Calculated properties

Task: estimate the HSE06 hybrid DFT result for the (10-10) surface of FrMnBr3 (P63/mmc) (6.6 Å film) (remark: not the ground state).
Answer: ionization potential 5.87 eV

Q: What does OFR2 give for Ca3Zn (Pnma)?
A: The density of states within about 0.4 eV of the Fermi level is 1.022 states/eV per atom.